Computed values

## ordered Hf0.5Zr0.5O2 [Pc, no. 7], H_{i}–Ti_{Hf}, polar orthorhombic phase, Hf and Zr in alternate (001) planes, charge 0, spin 1/2, about C1 symmetry, nucleus: O with 1 H at 0.97 Å, 1 Ti at 2.15 Å, 1 Hf at 2.26 Å and 1 Zr at 2.33 Å, 2.15 Å from the atom with the most spin
r2SCAN on HSE06 geometries results
remark: in a test radical the isotropic part was over 25% off the all-electron value
isotropic ¹⁷O hyperfine coupling a: 0.95 MHz
axial ¹⁷O hyperfine coupling b (A∥ = a + 2b): -1.19 MHz

## copper on the gallium site near the interface of a-Al2O3 on a-InGa3Zn2O8, 0.4 Å from interface 1 in a-InGa3Zn2O8, coordinated by 4 O
HSE06 hybrid DFT results
remark: one site in one model; a metastable level; the glass itself may hold the carrier; includes a wider rearrangement of the stack
transition level above valence band of amorphous InGa3Zn2O8 (+1/0): 0.78 eV
transition level below conduction band of amorphous InGa3Zn2O8 (+1/0): 2.08 eV
transition level above valence band of amorphous Al2O3 (+1/0): 0.52 eV
transition level below conduction band of amorphous Al2O3 (+1/0): 4.91 eV